With DFT-PBEsol, we obtain for Ba2Ir2SO3 (space group Pm, no. 6) (remark: doubtful: the cell and its end members may not have kept one structure) an energy of mixing from BaIrO2 and BaIrS2 in the Cmcm structure of 71.53 meV/atom.